According to HSE06, W on Ge's site in rutile GeO2 in P42/mnm (charge +1, spin 1/2, about D2h symmetry, nucleus: O with 3 Ge at 1.87 to 1.92 Å, 3.46 Å from the atom with the most spin, mean of 4 alike) has a ¹⁷O hyperfine coupling (Axx + Ayy + Azz)/3 of -5.81 MHz, an anisotropic ¹⁷O hyperfine coupling constant b (A∥ = a + 2b) of -1.01 MHz, a ¹⁷O quadrupole coupling constant of 8.13 MHz, a quadrupolar asymmetry parameter ηQ of 0.08, a net spin within the atom's Voronoi cell of 0.006 electrons and a s-orbital spin population in the atom's PAW sphere of 0.001 electrons.
According to r2SCAN+rVV10, the band of the antisymmetric Hf-Cl stretch of Cl bonded to Hf (one mode per cell) at the reacting site after the step Mg-O-H* + HfCl4 → Mg-O-HfCl3* + HCl (earlier: MgCp2 binds at O-H and loses Cp as CpH, then H2O replaces the grafted group's Cp with OH, releasing CpH) on α-cristobalite SiO2(101) slab bearing 4.9 single silanols (≡Si-OH) per square nanometer of surface (cell area 1.6 nm²) (remark: not checked against measurements; the product may have lower forms; less sure, as it couples to atoms that were held) has an out-of-plane IR intensity per cell of 49 km/mol.
At the r2SCAN ΔSCF on HSE06 geometries level, an Al atom (bonded to 5 O at 1.83 to 1.93 Å and 1 F at 2.08 Å; bonded to the added F; 1.2 Å into the amorphous Al2O3 from the interface) at W on Ga's site with added F (charge +2; at the interface) in a stack of amorphous InGaZnO4 capped with amorphous Al2O3 (remark: atoms' shifts narrowly missed their lab check; one small model of the interface; includes a wider rearrangement of the stack; atoms move off their sites; the frozen core made Al's shifts 12% off in test molecules) shows an Al 2p binding energy shift relative to the average inside the defect-free amorphous Al2O3 of 0.53 eV.
At the PBE0-D3(BJ)//ωB97X-D3(BJ) level, gaseous CoCp(C2Me2)(CO)⁺ (doublet, cation of: (2-butyne)(carbonyl)(cyclopentadienyl)cobalt) shows an electronic spin-state splitting E_quartet − E_doublet of 0.55 eV.
According to r2SCAN+rVV10, the reaction HCl(g) → HCl(surface, split or whole) on restructured a-InGaZnO4 with OH groups after adsorption of 5.2 HCl molecules per nm² (1.16 nm² surface cell) (remark: not checked against measurements; a rebuilt layer, which a real surface needn't reach; one patch of a glass that a learned potential made) has a mean differential reaction energy over the range from zero to this coverage of -1.59 eV and a coverage-averaged reaction energy, 3.4 nm⁻² → this coverage of -1.36 eV.
At the r2SCAN+rVV10 level, the etch step *Ru + *F → RuF(g) (the Ru is an adatom, and takes F from the terrace) on Ru(10-10) with a terrace F coverage of 1.1 nm⁻² (0.92 nm² surface cell) (remark: not checked against measurements; r2SCAN+rVV10's magnetism here may be an artefact) shows a reaction energy to the adsorbed products, before desorption of 0.05 eV and a reaction energy to the adsorbed product in its most stable configuration found of -0.30 eV.
At the r2SCAN+rVV10 level, the reaction O-H* + O-Ti(NMe2)3* → (O)2Ti(NMe2)2* + HNMe2 (later ligand exchange; following O-H* + Ti(NMe2)4 → O-Ti(NMe2)3* + HNMe2; the grafted Ti is bonded to one O of the surface) on Si(100)-(2×1) fully terminated by H–Si–Si–OH dimers, all oriented the same way along the row (1.18 nm² supercell) (remark: may be largely strain) shows a new Ti-O bond length in the product of 1.86 Å.
According to PBEsol, a single Mo adatom on one layer of pseudomorphic Ru on Pt(111) (remark: not checked against measurements; the added element's arrangement is assumed) has a minimum activation energy for surface diffusion by hopping of 0.402 eV and an exchange diffusion barrier with a surface atom of 0.949 eV.
According to harmonic transition-state theory on optB88-vdW//rev-vdW-DF2, the elementary step Si2H6* + I* → SiH3SiH2* + HI* on HfSi(210) with Si termination (b < c < a setting) (remark: the same calculation in rev-vdW-DF2 missed its lab check on barriers; an adsorbate has partly split; the barrier may be too low, as DFT didn't follow the whole path; the barrier may be far too high, as the path may not begin at the reactant's lowest pose) has a lg(kf/s⁻¹) at 200 °C, site-normalised, unit coverages of -4.0, a lg(kf/s⁻¹) at 300 °C, site-normalised, unit coverages of -0.8, a lg(kf/s⁻¹) at 400 °C, site-normalised, unit coverages of 1.5 and a lg(k_rev/s⁻¹) at 300 °C, site-normalised, unit coverages of 9.0.
At the r²SCAN level, a nearest-neighbor Mg_{C}–B_{C} pair in cubic carbon in Fd-3m (charge 0, Cs but nearly C3v symmetry, local vibrational mode: the 2nd highest of 2) shows a Δω_harm (¹¹B→¹⁰B at defect B) of 21.7 cm⁻¹.
At the optB88-vdW//rev-vdW-DF2 level, the reaction Mo((CH3)3CN)(N(CH3)2)* → Mo((CH3)3CN)* + N(CH3)2* on Mo/Si-terminated tetragonal MoSi2(110) (remark: this method puts whole depositions too far uphill) shows a surface reaction energy ΔE, each adsorbate in its own cell of 1.20 eV.
According to PBEsol ΔSCF on r2SCAN+rVV10 geometries, a surface Si atom (bonded to Si and 2 Ge, and to Cl of the adsorbate; 0.7 Å below the adsorbate-free surface's top heavy atom) beside intact adsorbed ZrCl4 on bare Si0.5Ge0.5(100), with buckled dimers (p(2×2)) (coverage 0.82 per nm²) (remark: its lab check passed, but had no case like this; one random arrangement of the alloy) has an EB(Si 2p3/2) (adsorbate-free surface E_vac = 0, calibrated to one experimental line) of 104.89 eV and a Si 2p3/2 BE shift from the substrate signal of 0.60 eV.
According to HSE06 on r2SCAN geometries, a Zn atom (bonded to 4 O; 3.21 Å from the defect) at an O vacancy (charge +2; the missing O was bonded to 1 Ga and 3 Zn; nearest metals Zn at 2.0 Å, Zn at 2.1 Å, Zn at 2.1 Å, Ga at 2.5 Å and Zn at 3.2 Å) in a-InGaZnO (In:Ga:Zn = 1:3:6) (remark: such values missed their lab check; a learned potential made the glass) has a ⁶⁷Zn quadrupolar coupling constant C_Q of 19.6 MHz.
At the PW6B95-D3(BJ)//ωB97X-D3(BJ) level, the gas-phase ligand exchange SiBr4 + In(CH3)3 → SiBr3CH3 + In(CH3)2Br (remark: not checked against measurements) shows an activation enthalpy ΔH‡ at 298 K for the singlet pathway from isolated reactants of 84.0 kJ/mol.
According to ωB97X-D3(BJ), the product complex of the gas-phase ligand exchange WOF4 + Al(C2H5)3 → WO(C2H5)F3 + Al(C2H5)2F (singlet) has an Al-F bond distance (bond that forms during the reaction) of 1.80 Å and a MBO(Al–F) for the bond formed during the reaction of 0.63.
According to PBEsol on rescaled r2SCAN geometries, the V_Zr–F complex in hexagonal zirconium diboride in P6/mmm (vacancy creation plus F insertion beside 1 B, HF dissociating to supply F and give off H2, removed Zr at the pure element's chemical potential) (remark: not checked against measurements) has a solution energy without ZPE correction of 8.10 eV and a solution energy with zero-point vibrational energy (ZPVE) evaluated at the r2SCAN level of 8.05 eV.
At the HSE06 on r2SCAN geometries level, the O atom (of those within 4 Å) whose 1s level changes most at an O vacancy holding one H (charge -1; with two electrons trapped on metals) in a-GaZnO (Ga:Zn = 2:1) (remark: such values missed their lab check; a learned potential made the glass; some sites may ionize in a larger cell; some sites include a lasting rearrangement of the glass) shows a mean magnitude of the nuclear quadrupole coupling constant C_Q of ¹⁷O over the 7 sites bonded to 3 Ga of 5.40 MHz and an unsigned ¹⁷O QCC (C_Q), avg. of the 4 O(1 Ga, 2 Zn) sites of 4.61 MHz.
At the RPBE on r2SCAN geometries level, one impact of a neutral 25 eV Ar atom on a-Al2O3 with F (reconstructed) (incident along the surface normal, impact point 0.1 Å from the centre of the widest gap among the topmost atoms, path 0.39 Å from Al at 1.4 Å below the top and 1.55 Å from O at 0.9 Å below the top, substrate at 0 K, snapshot at maximum force on the projectile) (remark: not checked against measurements; one trajectory, not a mean; a learned potential made the glass) shows a potential energy with respect to the substrate at rest and the projectile at infinite separation of 14.27 eV.
According to optB86b-vdW on r2SCAN geometries, vacancy-mediated migration of sodium in cubic RuTi in Pm-3m (on the Ru sublattice, in a pair with one Ru vacancy) (remark: the same calculation in r2SCAN missed its lab check; an upper bound) has an activation energy of diffusion at a fixed vacancy concentration of 3.84 eV.
According to RPBE//rev-vdW-DF2, PF* → F* + P* on Rh(100) (remark: not checked against measurements) has a surface reaction energy ΔE, each adsorbate in its own cell of 0.54 eV.
At the HSE06 level, a Si vacancy near the relaxed Si0.25Ge0.75(001)/SiO2 interface (8.0 Å into Si0.25Ge0.75 from interface 1, site bonded to 3 Ge + 1 Si, EF at the Si0.25Ge0.75 VBM, against Si) (remark: one site in one model; includes a wider rearrangement of the stack; not checked against measurements) shows an E_f (q = -4) of 5.79 eV.
According to r²SCAN, an O atom (bonded to 1 In, 1 Ga and 1 Zn; 3.15 Å from the defect) at interstitial H (charge -1; as a hydroxyl; nearest metals Ga at 2.3 Å, In at 2.3 Å, In at 2.6 Å, In at 2.9 Å and Ga at 2.9 Å) in a-InGaZnO (In:Ga:Zn = 3:2:1) (remark: not checked against measurements; a learned potential made the glass; it may ionize in a larger cell; metals trap two of the electrons, and in HSE06 such forms are almost never as stable as charge +1; without the cell's charged background, about 0.2 eV higher per unit of positive charge; with the core hole its sign may differ) has an initial-state O 1s binding energy relative to the average for oxygen in the defect-free film of -0.09 eV and an initial-state ΔBE(O 1s) vs. the same atom without the defect of 0.19 eV.
At the r²SCAN level, N diffusion along the coincidence interface of Ir(111) with O-terminated α-quartz SiO2(0001) (matched at 13:4 surface cells, rotated by 13.9°, SiO2 strained by -0.4% and -0.4%) (remark: this method missed its lab check; an idealized interface; some host atoms leave their sites in the lowest form) shows a sum of migration energy along [-101] and any defect formation energy of 1.74 eV, a sum of migration energy along [1-21] and any defect formation energy of 1.74 eV, a minimum activation energy over directions, referenced to bulk diffusion of -0.52 eV and a ΔQ + E_seg for the direction of lowest activation energy, with ΔQ = Qgb − Q_bulk of -2.65 eV.
At the r²SCAN level, a Zn atom (bonded to 5 O; 3.42 Å from the defect) at interstitial H (charge +1; as a hydroxyl; nearest metals Zn at 2.5 Å, Zn at 2.5 Å, Zn at 2.6 Å, Zn at 2.8 Å and Zn at 2.9 Å) in a-GaZnO (Ga:Zn = 1:5) (remark: such values missed their lab check; a learned potential made the glass; includes a lasting rearrangement of the glass; the sign means little, as η is near 1) shows a ⁶⁷Zn quadrupolar coupling constant C_Q of -24.0 MHz and a ηQ of 0.95.